Computed values

At the DFT (PBEsol) level, the band of the torsion of OH bonded to Si (one mode per cell) at the reacting site before the step O-HfCl3* + MeOH → O-HfCl2(OMe)* + HCl (earlier: HfCl4 binds at O-H and loses Cl as HCl) on (101)-oriented alpha-cristobalite SiO2 with 4.9 Q3 Si-OH surface sites per nm² (1.6 nm² supercell) (remark: not checked against measurements) shows an integrated IR absorption intensity per cell, polarised along the surface normal of 4.6 km/mol.